Calculated properties

O at an interstitial site near the interface between (1-100)-oriented 4H-SiC and its SiO2 overlayer (0.0 Å into the 4H-SiC from interface 2, bonded to 2 Si at charge +1, bonded to 2 Si at charge -2) was studied in HSE (remark: one site in one model; a metastable level; its rebonding leaves an atom further out short of a bond; the defect moves or rebonds away from this site; its depth differs with its charge; this method missed its lab check; includes rebonding), where its vertical (-1 → -2) level relative to the valence band maximum of 4H-SiC equals 3.49 eV, its lattice relaxation energy following the vertical -1 → -2 transition equals 1.67 eV, its vertical (-2 → -1) level relative to the valence band maximum of 4H-SiC equals 0.82 eV, its lattice relaxation energy following the vertical -2 → -1 transition equals 1.01 eV and its total mass-weighted displacement, -1/-2 equals 5.4 amu^½ Å.